When a surface Zn atom (bonded to 4 O; 1.2 Å below the adsorbate-free surface's top heavy atom) beside intact adsorbed H2S on hydroxylated wurtzite ZnO(0001), with 5.6 bridging OH per nm² (coverage 0.92 per nm²) is calculated with r²SCAN+rVV10 (remark: the slab has an unscreened polarization field; at best metastable, as a reacted form is lower; a bond of the surface opens), the shortest Zn–O bond length is 1.92 Å and the longest Zn-O bond distance is 2.03 Å.